| crystal | system | functional | remark | electric quadrupole coupling constant C_Q of the O-17 nucleus [MHz] |
|---|---|---|---|---|
| a-InGaZnO4 obtained at a quenching rate of 3 K ps⁻¹ | O atom (bonded to 1 In, 1 Ga and 1 Zn; 3.44 Å from the defect) at interstitial H (charge -1; as a hydroxyl; nearest metals Ga at 2.4 Å, In at 2.5 Å, In at 2.8 Å, In at 3.2 Å and Zn at 3.3 Å) | LAK on r²SCAN geometries | such values missed their lab check; a learned potential made the glass; it may ionize in a larger cell; metals trap two of the electrons, and in HSE06 such forms are almost never as stable as charge +1; includes a lasting rearrangement of the glass; the sign means little, as η is near 1 | -4.43 |